Calculated properties

When Pb₃MgS₃Se (space group R3m) is calculated with DFT-r2SCAN, the V/N is 25 Å³ per atom. We ran DFT-HSE06 on HfPtCuSi₂ (space group I-4m2) and found that its V/N is 15 Å³ per atom. When Al₃B₂As₄Sb (space group R3m) is calculated with DFT-PBEsol, the V/N is 20 Å³ per atom. We ran DFT (LDA) on Mg₂SnZn₂O₅ (space group R3m) and found that its V/N is 13 Å³ per atom. We ran OFR2 on BeCu₂GeTe₄ (space group I-4) and found that its V/N is 25 Å³ per atom. We ran DFT-r2SCAN on LaYCN2O2 (space group P3m1) and found that its V/N is 15 Å³ per atom. We ran r2SCAN+rVV10 on Mg6TiO8 (space group Fm-3m) (-1.5% uniaxial strain along [001]) and found that its V/N is 10 Å³ per atom. When Au₂HgSiS₄ (space group I-42m) is calculated with PET-OMat-S (machine-learned potential), the V/N is 23 Å³ per atom. When WGeSi (space group F222) is calculated with DFT-PBEsol, the V/N is 14 Å³ per atom. When ordered In₀.₂Ga₀.₈Bi (space group I-4m2) is calculated with optB88-vdW, the V/N is 35 Å³ per atom. We ran DFT (LDA) on Ca2OS (space group R-3m) and found that its V/N is 17 Å³ per atom. We ran WC on MgZr2Sn (space group P4/mmm) and found that its V/N is 21 Å³ per atom. When HfOs₄Pt (space group F-43m) is calculated with DFT-HSE06, the V/N is 16 Å³ per atom. We ran DFT-r2SCAN on BaSrLaTaO₆ (space group Cm) and found that its V/N is 16 Å³ per atom. We ran r2SCAN+D3(BJ) on Li2TeIBr5 (space group Cm) (-2% uniaxial strain along [100]) and found that its V/N is 29 Å³ per atom. We ran DFT-HSE06 on Pt₂CuGa (space group Pmmm) and found that its V/N is 14 Å³ per atom.